DFT results

With r²SCAN, we obtain for lanthanum diarsenide (No. 14) a magnetization M of 0.00 μ_B/atom. With r²SCAN, we obtain for Al2 B2 O7 Pb1 (No. 155) a magnetization M of 0.00 μ_B/atom.